r2SCAN+rVV10 gives KLaO₂ (0001) on a hexagonal MoTe₂ (0001) substrate an ideal work of separation of 0.304 J/m^2, a minimum interfacial distance of 3.70 Å and an interface dipole potential step ΔV of -2.71 eV. r2SCAN+rVV10 gives WN (0001) on an AlGa₃N₄ (010) [wurtzite (11-20)] substrate (remark: this method failed a lab check: work of separation) an ideal work of separation of 4.35 J/m^2. r2SCAN+rVV10 gives SnS₂ (0001) on a CuGaS₂ (101) substrate an ideal work of separation of 0.295 J/m^2, a minimum interfacial distance of 2.22 Å and an interface dipole potential step ΔV of 0.0674 eV. r2SCAN+rVV10 gives CsAuCl₃ (001) on a LiCl (100) substrate, coincidence cell 2 an ideal work of separation of 0.184 J/m^2, a minimum interfacial distance of 2.50 Å and an interface dipole potential step ΔV of -0.630 eV. r2SCAN+rVV10 gives Ta₂C (01-11) on a LiF (100) substrate (remark: this method failed a lab check: work of separation) an ideal work of separation of 0.436 J/m^2. r2SCAN+rVV10 predicts that Ag (100) on a UO₃ (100) substrate (remark: this method failed a lab check: work of separation) has an ideal work of separation of 0.854 J/m^2. r2SCAN+rVV10 predicts that Au (111) on a Lu₂WO₆ (100) substrate (remark: this method failed a lab check: work of separation) has an ideal work of separation of 0.756 J/m^2. r2SCAN+rVV10 gives ThNi₂ (10-10) on a CdTe (110) substrate (remark: this method failed a lab check: work of separation) an ideal work of separation of 2.03 J/m^2. r2SCAN+rVV10 predicts that the Li (110)/Ta₂C (0001) interface has an ideal work of separation of 2.41 J/m^2, a work of adhesion (lesser of the work of separation and twice the metal surface energy) of 1.10 J/m^2, a contact angle of 0 degrees and a separation between the metal and substrate slabs of 2.47 Å. r2SCAN+rVV10 predicts that Pm-3m LaSn3(110) on Pm-3m NbRh3(110) has an ideal work of separation of 3.83 J/m^2, a minimum interfacial distance of 2.56 Å and a V_CPD of 0.0979 eV. r2SCAN+rVV10 predicts that Pt (110) on a Ni₃B (010) substrate, coincidence cell 3 has an ideal work of separation of 4.44 J/m^2, a minimum interfacial distance of 2.29 Å and a V_CPD of 0.506 eV. r2SCAN+rVV10 predicts that Pm-3n Nb3Te(110) on Pnma SrTa2O6(001) (remark: this method failed a lab check: work of separation) has an ideal work of separation of 1.99 J/m^2. r2SCAN+rVV10 gives Bi₂Ir₂O₇ (100) on a Cu (110) substrate, coincidence cell 3 an ideal work of separation of 1.87 J/m^2, a minimum interfacial distance of 1.86 Å and a V_CPD of -0.143 eV. r2SCAN+rVV10 predicts that LiGa (110) on a rhombohedral GeTe (11-20) substrate (remark: this method failed a lab check: work of separation) has an ideal work of separation of 1.04 J/m^2. r2SCAN+rVV10 predicts that Te (10-10) on a Th₂N₂Te (103) substrate has an ideal work of separation of 0.513 J/m^2, a minimum interfacial distance of 2.42 Å and an interface dipole potential step ΔV of 0.438 eV. r2SCAN+rVV10 predicts that Fm-3m Co2MnGa(100) on Fm-3m CaSe(100) (remark: this method failed a lab check: work of separation) has an ideal work of separation of 1.40 J/m^2. r2SCAN+rVV10 gives Im-3m Fe(100) on P4/mmm SrNb4O6(001) an ideal work of separation of 2.55 J/m^2, a minimum interfacial distance of 1.98 Å and a V_CPD of 0.716 eV. r2SCAN+rVV10 gives Im-3m Na(110) on I4/mcm Mo5Si3(110) an ideal work of separation of 1.45 J/m^2, a minimum interfacial distance of 2.92 Å and a V_CPD of -1.67 eV. r2SCAN+rVV10 gives I-42d CuAlSe2(101) on P-3m1 HfSe2(0001) an ideal work of separation of 0.204 J/m^2, a minimum interfacial distance of 3.48 Å and an interface dipole potential step ΔV of -0.0775 eV. r2SCAN+rVV10 gives the Au (111)/Hf-terminated SrHfO₃ (101) interface (remark: this method failed a lab check: a work of adhesion's change between two substrates) an ideal work of separation of 1.04 J/m^2, a work of adhesion (lesser of the work of separation and twice the metal surface energy) of 1.04 J/m^2 and a contact angle of 98.7 degrees. r2SCAN+rVV10 gives LiO (10-12) on an YPtSb (100) substrate an ideal work of separation of 3.06 J/m^2, a minimum interfacial distance of 1.97 Å and an interface dipole potential step ΔV of 0.634 eV. r2SCAN+rVV10 gives Na₃Sb (10-10) on an YCrO₃ (110) substrate an ideal work of separation of 1.19 J/m^2, a minimum interfacial distance of 2.22 Å and an interface dipole potential step ΔV of -1.72 eV. r2SCAN+rVV10 gives In (101) on a Zr₅Ge₃ (10-10) substrate an ideal work of separation of 2.59 J/m^2, a minimum interfacial distance of 2.73 Å and a V_CPD of 0.379 eV. r2SCAN+rVV10 predicts that YGe (001) on a CaMg₂Sb₂ (0001) substrate (remark: this method failed a lab check: work of separation) has an ideal work of separation of 1.14 J/m^2. r2SCAN+rVV10 gives HgCdTe₂ (100) [zincblende (110)] on a NdPO₄ (001) substrate an ideal work of separation of 0.546 J/m^2, a minimum interfacial distance of 2.35 Å and an interface dipole potential step ΔV of 0.153 eV. r2SCAN+rVV10 predicts that Fm-3m Al(100) on P-1 HfZrO4(110) [baddeleyite (110)], fit 4 (remark: this method failed a lab check: work of separation) has an ideal work of separation of 1.26 J/m^2. r2SCAN+rVV10 predicts that Sn (101) on an α-W (110) substrate, coincidence cell 2 has an ideal work of separation of 2.95 J/m^2, a minimum interfacial distance of 2.77 Å and a V_CPD of -0.662 eV. r2SCAN+rVV10 gives Cu₂O (111) on a Zn₂SnO₄ (101) [spinel (111)] substrate, coincidence cell 2 an ideal work of separation of 1.56 J/m^2, a minimum interfacial distance of 1.93 Å and an interface dipole potential step ΔV of 1.23 eV. r2SCAN+rVV10 gives InGaSb₂ (100) [zincblende (110)] on an AlP (110) substrate an ideal work of separation of 0.736 J/m^2, a minimum interfacial distance of 2.33 Å and an interface dipole potential step ΔV of -0.515 eV. r2SCAN+rVV10 predicts that C2/m HgCdO2(100) on F-43m ScPtSb(110) has an ideal work of separation of 1.96 J/m^2, a minimum interfacial distance of 2.00 Å and an interface dipole potential step ΔV of 0.642 eV. r2SCAN+rVV10 predicts that NiTe₂ (0001) on a Bi₂OS₂ (001) substrate (remark: this method failed a lab check: work of separation) has an ideal work of separation of 0.354 J/m^2. r2SCAN+rVV10 gives In (001) on a HfSi (210) substrate an ideal work of separation of 1.47 J/m^2, a minimum interfacial distance of 2.71 Å and a V_CPD of -0.113 eV.